First-principles data

HSE06 on r2SCAN geometries predicts that an In atom (neighbours O at 2.06, 2.15, 2.19, 2.20, 2.21 and 2.37 Å; nearest metal Ga at 3.09 Å; 3.48 Å from the defect) at interstitial H (charge 0; as H on metal; nearest metals Zn at 1.7 Å, Ga at 2.4 Å, Zn at 2.5 Å, Ga at 2.8 Å and In at 3.0 Å) in a-InGaZnO4 (cooling rate 270 K/ps) (remark: a learned potential made the glass; the structure isn't a minimum in HSE06; this method's Ga and In couplings were 30 to 70% too small in two measured radicals; the isotropic part lacks core polarization; this form is never the stable one in HSE06) has a ¹¹⁵In Fermi contact hyperfine coupling of -36.0 MHz, an A_min(¹¹⁵In) (hyperfine principal value of smallest magnitude) of -35.0 MHz, a ¹¹⁵In hyperfine coupling tensor principal component (intermediate in magnitude) of -36.4 MHz and a largest-magnitude principal value of the ¹¹⁵In hyperfine tensor of -36.7 MHz. r2SCAN meta-GGA gives the (10-14)[1-210] symmetric tilt grain boundary in hcp Os a distance from the center of the largest interstitial hole to the nearest nucleus of 2.11 angstrom.